Calculations on AgC2N3 (silver dicyanamide) [Pnma] with PBEsol (remark: doubtful) yield a harmonic average of the effective mass of holes over crystal directions of 1.206 m_0.

Calculations on C26H10F2N4S2 [P-1] (under 4 GPa) with LAK yield a harmonic average of the effective mass of holes over crystal directions of 1.222 m_0.

With r2SCAN, we obtain for Mn2Co3 [R-3m] an E_form of -0.15 eV per atom.

Calculations on Ni5Ge [Cmmm] with LDA yield a total magnetic moment per atom of 0.00 Bohr magnetons per atom.